Calculated properties

| Compound | Symmetry | System | Theory | Result |
|---|---|---|---|---|
| Cu3Ag2In8 | Cmmm | - | r2SCAN | average Bader volume of Cu 15.9 Å³; average Bader volume of Ag 21.7 Å³; average Bader volume of In 22.9 Å³ |
| Sr2YNbO6 | C2/m | - | r2SCAN | bulk modulus 148 GPa |
| HfZr$_{3}$Fe$_{4}$ intermetallic | P4/mmm, tetragonal | - | r2SCAN | Hf 5d contribution to N(E$_{F}$) in states per eV per Hf atom 0.26; Zr 4d contribution to N(E$_{F}$) in states per eV per Zr atom 0.29; Fe 3d contribution to N(E$_{F}$) in states per eV per Fe atom 0.38 |
| AsSF | P21/m | - | r2SCAN+rVV10 shifted to the HSE06 gap | RI at 589 nm (almost normal to the bc plane) 1.89; principal refractive index at 589 nm (axis inclined 3° to c) 2.28; refractive index at 589 nm for light polarized along b 2.63 |
| francium neptunium selenide (FrNpSe$_{3}$) | Pm-3m, cubic | - | r2SCAN+rVV10 | magnetic moment 0.40 μB/atom |
| Nb$_{6}$RuIr intermetallic | Pm-3, cubic | - | r2SCAN | imaginary part of the interband dielectric function at 3 eV 22; imaginary part of the interband dielectric function at 5 eV 15 |
| CsTl2NpBr8 | P2/m | 237Np Mössbauer spectrum | r2SCAN | neptunium isomer shift referenced to NpAl$_{2}$ -2 mm/s |
| Ta4Pt2C | Fd-3m | - | r2SCAN | electronic density of states at the Fermi level N(E$_{F}$) 0.65 per eV per atom |